Relaxed structures from a DFT study of the gas-phase protolysis ScCl3 + HBr → ScBrCl2 + HCl

They can include metastable forms and fragments. Learned potentials proposed many of the starting structures.

The products' complex (1 Br, 3 Cl, 1 H and 1 Sc atoms, singlet), relaxed in ωB97X-D3(BJ):
6
pbc="F F F"
Sc -0.171 -0.503 -0.521
Cl -2.378 -1.034 -0.53
Cl 0.795 -0.035 -2.521
Cl -0.116 1.817 0.728
Br 1.238 -1.449 1.254
H 0.632 1.203 1.591

The reactants' complex (1 Br, 3 Cl, 1 H and 1 Sc atoms, singlet), relaxed in ωB97X-D3(BJ):
6
pbc="F F F"
Sc -0.303 0.459 -0.574
Cl 0.174 2.642 -0.141
Cl -2.486 -0.077 -0.933
Cl 1.317 -0.845 -1.545
Br 0.14 -0.692 1.902
H 1.158 -1.487 1.291
